Simulation summary

Task: estimate the DD-RSH-CAM result for Gd on B's site in h-BN (P63/mmc).
Answer: nearest-neighbor Gd-N distance (charge state -1) 2.14 Å and off-centre displacement of the Gd atom at charge -1 1.12 Å